DFT results

With DFT-HSE06, we obtain for Sn on Si's site near the interface of SiO2 on Si3N4 (1.2 Å into the amorphous SiO2 from interface 2, at a site bonded to 1 N + 3 O) (remark: one site in one model; this method missed its lab check) a defect level (0/-1) above EV of a-Si3N4 of 2.60 eV, a (0/-1) charge transition level below the CBM of amorphous Si3N4 of 1.85 eV, a defect level (0/-1) above EV of a-SiO2 of 4.93 eV, a (0/-1) charge transition level below the CBM of amorphous SiO2 of 2.54 eV, a defect level (-1/-2) above EV of a-Si3N4 of 2.83 eV and a (-1/-2) charge transition level below the CBM of amorphous Si3N4 of 1.61 eV.